Compound	Symmetry	System	Theory	Result
La3RhSe2	I4/mmm	-	HSE	C33 161.3 GPa; C44 27.74 GPa; ν_VRH 0.290; polycrystalline longitudinal sound velocity 4.009 km/s; polycrystalline shear wave velocity 2.179 km/s; Debye temperature ΘD from the average sound velocity 238.4 K
SrLa2Se2F4	I4/mmm	on the lattice of SrLa2S2F4	r²SCAN	C33 149.7 GPa; C44 53.88 GPa; ν_VRH 0.295; polycrystalline longitudinal sound velocity 5.370 km/s; polycrystalline shear wave velocity 2.896 km/s; Debye temperature ΘD from the average sound velocity 366.8 K
tetragonal AuTaF6	P42/mcm	at the lattice parameters of AgTaF6	HSE	C33 43.56 GPa; C44 0.73 GPa; ν_VRH 0.458
trigonal TaNbW2Co8	P3m1	-	GGA-PBEsol	C33 510.2 GPa; C44 99.01 GPa; ν_VRH 0.305; polycrystalline longitudinal sound velocity 6.021 km/s; polycrystalline shear wave velocity 3.190 km/s; Debye temperature ΘD from the average sound velocity 464.8 K
rhombohedral La3Se4	R-3m	-	r2SCAN+rVV10	C33 37.39 GPa; C44 7.06 GPa
Ti2MnRh2CuGa2	P-4m2	-	r²SCAN	C33 269.2 GPa; C44 110.8 GPa; ν_VRH 0.303; polycrystalline longitudinal sound velocity 6.035 km/s; polycrystalline shear wave velocity 3.205 km/s; Debye temperature ΘD from the average sound velocity 448.4 K
hexagonal BaAu3Cu2	P6/mmm	at the lattice parameters of BaPt3Cu2	GGA-PBEsol	C33 242.2 GPa; C44 49.55 GPa; ν_VRH 0.349; polycrystalline longitudinal sound velocity 4.131 km/s; polycrystalline shear wave velocity 1.990 km/s; Debye temperature ΘD from the average sound velocity 256.0 K
trigonal Ni2Al3	P-3m1	at the lattice parameters of Rh2Al3	r²SCAN	C33 185.0 GPa; C44 74.71 GPa; ν_VRH 0.158; polycrystalline longitudinal sound velocity 6.433 km/s; polycrystalline shear wave velocity 4.101 km/s; Debye temperature ΘD from the average sound velocity 541.0 K
tetragonal V4Mn	I4/m	-	GGA-PBEsol	C33 361.9 GPa; C44 44.37 GPa; ν_VRH 0.373; polycrystalline longitudinal sound velocity 6.564 km/s; polycrystalline shear wave velocity 2.953 km/s; Debye temperature ΘD from the average sound velocity 429.8 K
hexagonal In2ZrC	P63/mmc	-	r²SCAN	C33 175.0 GPa; C44 25.24 GPa; ν_VRH 0.339; polycrystalline longitudinal sound velocity 4.390 km/s; polycrystalline shear wave velocity 2.167 km/s; Debye temperature ΘD from the average sound velocity 272.3 K
trigonal Ta4Mo2C3	P3m1	-	HSE	C33 531.3 GPa; C44 137.6 GPa; ν_VRH 0.265; polycrystalline longitudinal sound velocity 6.118 km/s; polycrystalline shear wave velocity 3.461 km/s; Debye temperature ΘD from the average sound velocity 484.6 K
tetragonal Mg4PtCu3	P4/mmm	-	r²SCAN	C33 112.9 GPa; C44 74.45 GPa; ν_VRH 0.296; polycrystalline longitudinal sound velocity 4.688 km/s; polycrystalline shear wave velocity 2.523 km/s; Debye temperature ΘD from the average sound velocity 338.0 K